Simulation summary

| Formula | Symmetry | Functional | Remark | Result | observed |
|---|---|---|---|---|---|
| Ag1 S4 V1 Zn1 | I-4, No. 82 | PBEsol | - | stiffness matrix element C44 15.43 GPa; maximum phonon frequency at Γ (simulation cell) 460.2 cm⁻¹; isotropic Poisson ratio (VRH) 0.328; longitudinal wave velocity of the polycrystalline aggregate 3.571 km/s; polycrystalline shear wave velocity 1.807 km/s; Debye temperature ΘD from the average sound velocity 215.8 K | - |
| N1 Ti3 | P6322, No. 182 | HSE06 | - | stiffness matrix element C44 79.35 GPa; isotropic Poisson ratio (VRH) 0.298; longitudinal wave velocity of the polycrystalline aggregate 7.803 km/s; polycrystalline shear wave velocity 4.184 km/s; Debye temperature ΘD from the average sound velocity 583.3 K | - |
| F3 O3 Rb3 W1 | R3, No. 146 | CHGNet 0.3.0 (machine-learned potential) | - | stiffness matrix element C44 11.47 GPa; isotropic Poisson ratio (VRH) 0.334; longitudinal wave velocity of the polycrystalline aggregate 2.841 km/s; polycrystalline shear wave velocity 1.417 km/s; Debye temperature ΘD from the average sound velocity 174.0 K | - |
| Ag3 Rb1 Se2 | P-3m1, No. 164 | PET-MAD-S 1.6 (machine-learned potential) | - | stiffness matrix element C44 12.45 GPa; isotropic Poisson ratio (VRH) 0.265; longitudinal wave velocity of the polycrystalline aggregate 2.318 km/s; polycrystalline shear wave velocity 1.310 km/s; Debye temperature ΘD from the average sound velocity 138.3 K | - |
| rock-salt InP | Fm-3m, No. 225 | r2SCAN | - | stiffness matrix element C44 33.07 GPa; isotropic Poisson ratio (VRH) 0.288; longitudinal wave velocity of the polycrystalline aggregate 4.922 km/s; polycrystalline shear wave velocity 2.684 km/s; Debye temperature ΘD from the average sound velocity 324.4 K | InP (F-43m): longitudinal speed of sound = 5.16 km/s; InP (zincblende, F-43m): Poisson's ratio = 0.369 (single crystal, 300 K, stress and transverse strain within {111} plane, from measured elastic constants, ultrasonic wave velocities), transverse speed of sound = 3.1 km/s (300 K), Debye temperature = 321 K (0 K) |
| Mo1 Pd1 V1 | P4/nmm, No. 129 | PET-OMAD-S (machine-learned potential) | - | stiffness matrix element C44 75.63 GPa; isotropic Poisson ratio (VRH) 0.354; longitudinal wave velocity of the polycrystalline aggregate 5.625 km/s; polycrystalline shear wave velocity 2.673 km/s; Debye temperature ΘD from the average sound velocity 368.8 K | - |
| F6 W1 Zn1 | P312, No. 149 | PBEsol | - | stiffness matrix element C44 37.48 GPa; isotropic Poisson ratio (VRH) 0.317; longitudinal wave velocity of the polycrystalline aggregate 3.825 km/s; polycrystalline shear wave velocity 1.981 km/s; Debye temperature ΘD from the average sound velocity 284.2 K | - |
| Mo1 N4 Ti1 Zr2 | P3m1, No. 156 | r2SCAN | doubtful | stiffness matrix element C44 123.8 GPa; isotropic Poisson ratio (VRH) 0.261; longitudinal wave velocity of the polycrystalline aggregate 8.088 km/s; polycrystalline shear wave velocity 4.603 km/s; Debye temperature ΘD from the average sound velocity 681.4 K | - |
| As1 O4 Ru1 | I41md, No. 109 | PET-OMat-S (machine-learned potential) | - | stiffness matrix element C44 110.2 GPa; isotropic Poisson ratio (VRH) 0.225; longitudinal wave velocity of the polycrystalline aggregate 6.778 km/s; polycrystalline shear wave velocity 4.040 km/s; Debye temperature ΘD from the average sound velocity 606.1 K | - |
| ScPdAs | F-43m | LDA | - | stiffness matrix element C44 64.13 GPa; isotropic Poisson ratio (VRH) 0.340; longitudinal wave velocity of the polycrystalline aggregate 5.253 km/s; polycrystalline shear wave velocity 2.587 km/s; Debye temperature ΘD from the average sound velocity 330.1 K | - |
| Au1 Ni1 Sn1 | P4/nmm, No. 129 | MACE-MPA-0 (machine-learned potential) | - | stiffness matrix element C44 7.47 GPa; isotropic Poisson ratio (VRH) 0.421; longitudinal wave velocity of the polycrystalline aggregate 3.168 km/s; polycrystalline shear wave velocity 1.168 km/s; Debye temperature ΘD from the average sound velocity 151.1 K | - |
| ordered In0.8Ga0.2P0.8As0.2 | I-4m2, No. 119 | GFN1-xTB (tight binding) | - | stiffness matrix element C44 29.90 GPa; isotropic Poisson ratio (VRH) 0.336; Vickers hardness HV from an empirical formula 3.716 GPa; longitudinal wave velocity of the polycrystalline aggregate 4.606 km/s; polycrystalline shear wave velocity 2.291 km/s; Debye temperature ΘD from the average sound velocity 259.1 K | - |
| ordered K0.5Na0.5AgSe | P-3m1, No. 164 | PBEsol | - | stiffness matrix element C44 13.49 GPa; isotropic Poisson ratio (VRH) 0.295; longitudinal wave velocity of the polycrystalline aggregate 3.307 km/s; polycrystalline shear wave velocity 1.782 km/s; Debye temperature ΘD from the average sound velocity 205.2 K | - |
| Pb3 S1 Se2 | P-3m1, No. 164 | LDA | - | stiffness matrix element C44 53.82 GPa; isotropic Poisson ratio (VRH) 0.266; longitudinal wave velocity of the polycrystalline aggregate 3.513 km/s; polycrystalline shear wave velocity 1.982 km/s; Debye temperature ΘD from the average sound velocity 220.1 K | - |
| eta-Ti3N2 | R-3m, No. 166 | PET-OMat-S (machine-learned potential) | - | stiffness matrix element C44 58.69 GPa; isotropic Poisson ratio (VRH) 0.298; longitudinal wave velocity of the polycrystalline aggregate 7.830 km/s; polycrystalline shear wave velocity 4.202 km/s; Debye temperature ΘD from the average sound velocity 621.7 K | - |
| ordered Cd0.8Hg0.2Se0.4Te0.6 | R3m, No. 160 | Stillinger-Weber (force field) | - | stiffness matrix element C44 19.84 GPa; isotropic Poisson ratio (VRH) 0.297; longitudinal wave velocity of the polycrystalline aggregate 3.460 km/s; polycrystalline shear wave velocity 1.860 km/s; Debye temperature ΘD from the average sound velocity 196.1 K | - |